Calculated properties

Formula	Symmetry	System	Theory	Remark	Surface energy [J/m²]	experiment
HfPdAl	#216	(110)-oriented surface, 4.3 Å thick film	SevenNet-l3i5 (machine-learned potential)	-	1.52	-
wurtzite gallium antimonide	-	(11-20)-oriented surface, 6.5 Å thick film	PBE+D3(BJ)	doubtful: it includes the strain energy of another functional's geometry	0.63	-
SrRu2As2	#139	(100)-oriented surface, 8.3 Å thick film	DFT-PBEsol	-	1.57	-
polar orthorhombic zirconia	-	(100)-oriented surface, 13.1 Å thick film	rev-vdW-DF2	doubtful: it includes the strain energy of another functional's geometry	1.57	ZrO2 (monoclinic, P21/c): mean surface energy 3.4 J/m² (surface enthalpy, anhydrous surface, averaged over facets, calorimetry on nanoparticles)